With HSE06 on r2SCAN geometries, we obtain for an In atom (bonded to 5 O; 3.81 Å from the defect) at an O vacancy holding one H (charge -1; as H on metal; the missing O was bonded to 2 In and 1 Ga; nearest metals Ga at 1.6 Å, In at 2.3 Å, Ga at 3.3 Å, In at 3.6 Å and In at 3.7 Å) in low-density amorphous InGaZnO4 (4.75 g/cm³) (remark: such values missed their lab check, which had only other elements; a learned potential made the glass; metals trap two of the electrons, and in HSE06 such forms are almost never as stable as charge +1) a quadrupole coupling C_Q of ¹¹⁵In of 250 MHz.

Calculations on the etch step (*O)2SiF2 + HF(g) → (*O)SiF3 + *OH (HF breaking the Si-O back bond; once the site has reacted with 1 HF) on amorphous SiO2 surface with 4.1 OH nm⁻² (initial bond lengths at one Si site: Si–F 1.57 and 1.58 Å, Si–O 1.59 and 1.61 Å, cell area 1.45 nm²) with transition-state theory on r2SCAN+rVV10 (remark: this method missed its lab check on barriers; one patch of a glass that a learned potential made; one site of one small amorphous model; the surface is metastable, as it has a lower form) yield a log10 of the rate of crossing the barrier in s⁻¹ (from the gas at 1 Torr, per free site, 250 °C) of -3.7, a log10 of the rate of crossing the barrier in s⁻¹ (from the gas at 1 Torr, per free site, 600 °C) of -1.2, a log10 of the rate constant of crossing the barrier in s⁻¹ (from the adsorbed state, 25 °C) of -8.9, a log10 of the rate constant of crossing the barrier in s⁻¹ (from the adsorbed state, 250 °C) of 0.2 and a log10 of the rate constant of crossing the barrier in s⁻¹ (from the adsorbed state, 600 °C) of 5.1.

With PBEsol on HSE06 geometries, we obtain for interstitial Zr in diamond cubic Si (Fd-3m) (charge 0, spin 1, about C3v symmetry, nucleus: Si with 4 Si at 2.31 to 2.47 Å and 1 Zr at 2.53 Å, 2.53 Å from the atom with the most spin, mean of 3 alike) (remark: the ground state is unsure; not fully relaxed) a net spin on the atom (in its Voronoi cell) of 0.050 electrons.

Calculations on [Cu(NO3)(H2O)3]⁰(aq) (tetrahedral, singlet, ligand bound by 1 O; ligand, in any protonation state: nitrate) with B3LYP-D4/C-PCM with no outer waters yield a highest harmonic wavenumber of 3834 cm-1.

Calculations on In on Hf's site next to a vacancy of O in monoclinic HfO2 (P21/c) (charge 0, spin 1/2, on the O site with 3 Hf at a mean 2.08 Å, about C1 symmetry, nucleus: O with 4 Hf at 2.13 to 2.32 Å, 4.11 Å from the atom with the most spin) with r2SCAN on HSE06 geometries (remark: this charge is never the stable one) yield a quadrupole coupling eQVzz/h of ¹⁷O of -0.99 MHz and a net spin on the atom (in its Voronoi cell) of 0.057 electrons.

Calculations on interstitial H in amorphous In-Ga-Zn-O with an In:Ga:Zn atomic ratio of 1:1:2 (q = -1, d(H–Zn) = 1.67 Å, d(H–In) = 1.90 Å, d_min(H···O) = 2.37 Å) with r2SCAN meta-GGA (remark: a learned potential made the glass; this method's wavenumbers just missed their lab check) yield a highest harmonic wavenumber of H of 1732 cm-1 and a Bader charge of H of -0.46 e.

Calculations on the reaction 1/2 N2(g) → N(surface) on N-adsorbed Mo(100) (θ = 5.1 N/nm², initially adsorbate-free surface) (0.79 nm² surface cell) with rev-vdW-DF2//r2SCAN+rVV10 (remark: r2SCAN+rVV10 missed its lab check; r2SCAN+rVV10's magnetism here may be an artefact) yield a mean reaction energy (from zero up to this coverage) of -2.58 eV and a mean reaction energy (from 2.5 per nm² up to this coverage) of -2.64 eV.

With PBE0-D3(BJ)//ωB97X-D3(BJ), we obtain for the gas-phase reaction e + MoH4 → MoH3⁺ + H + 2e with rearrangement of the fragment ion (remark: not checked against measurements) a thermochemical threshold energy at 0 K of 9.89 eV.

With transition-state theory on HSE06-D3(BJ)//r2SCAN+rVV10, we obtain for the ligand transfer F* + SiCl2(CH3)2 → Cl* + SiFCl(CH3)2, which hands Cl to a top Ti atom (originally bonded to 4 O and 2 F) on (101) facet of anatase TiO2, fluorinated with 10.3 F per nm² (1.16 nm² surface cell) (remark: r2SCAN+rVV10 missed its lab check on barriers) a log10 of the rate of crossing the barrier in s⁻¹ (from the gas at 1 Torr, per free site, 150 °C) of -11.5, a log10 of the rate of crossing the barrier in s⁻¹ (from the gas at 1 Torr, per free site, 250 °C) of -9.2, a log10 of the rate of crossing the barrier in s⁻¹ (from the gas at 1 Torr, per free site, 350 °C) of -7.7, a log10 of the rate constant of crossing the barrier in s⁻¹ (from the adsorbed state, 150 °C) of -4.8, a log10 of the rate constant of crossing the barrier in s⁻¹ (from the adsorbed state, 250 °C) of -1.7 and a log10 of the rate constant of crossing the barrier in s⁻¹ (from the adsorbed state, 350 °C) of 0.5.

With r2SCAN+rVV10, we obtain for CH3F adsorbed on Ir(111), with a quarter layer of O in fcc hollows (2×2) (coverage 0.98 per nm², intact) a shortest bond from adsorbate F to surface Ir of 2.43 Å, a largest change in C-F bond length on adsorption of 0.034 Å and a largest change in C-H bond length on adsorption of -0.003 Å.

Calculations on a single Ru adatom on Cu(100) with 0.25 ML Sb substituted into the top layer with r2SCAN+rVV10 (remark: the adatom is metastable, as it's lower once it enters or rearranges the surface; the added element's arrangement is assumed) yield an energy change on exchange with a surface atom of -2.079 eV.

Calculations on the reaction SiH2OH* → SiHOH* + H* on Ru(0001) with rev-vdW-DF2 (remark: not checked against measurements; a bond is so stretched that an adsorbate may be little more than its pieces) yield a reaction energy (each species adsorbed separately) of -0.34 eV.